Computed values

Calculations on TbMoO4Br (P-1) with r2SCAN meta-GGA yield a volume of 18 Å³/atom. With r2SCAN shifted to the HSE06 gap, we obtain for ZrP₂O₇ (zirconium pyrophosphate) (Pnnm) a direct absorption edge (α = 1 μm⁻¹) of 6.52 eV, a computed excess of the optical onset over the energy gap of 0.45 eV, a direct absorption edge (α = 10 μm⁻¹) of 6.67 eV, a direct contribution to the absorption coefficient at 589 nm of 0.00 per μm and a theoretical maximum power conversion efficiency of a 0.5 μm thick solar cell from direct absorption of 0.0 %. With r2SCAN meta-GGA, we obtain for Hf₃Co₂RhGa₃ (P6̄2m) a plasma frequency of 2.82 eV, a r.m.s. Fermi speed of 2.76 ×10⁵ m/s, a ρλ of 18.2 ×10⁻¹⁶ Ω m², a minimum plasma energy ħω_p of 2.40 eV, a largest principal plasma frequency of 3.51 eV and a ρλ product along the best axis of 12.0 ×10⁻¹⁶ Ω m². Calculations on Ti₄Mo₃Ir (Pmmm) with r2SCAN meta-GGA yield an imaginary part of the interband dielectric function at 3 eV of 19 and an imaginary part of the interband dielectric function at 5 eV of 13.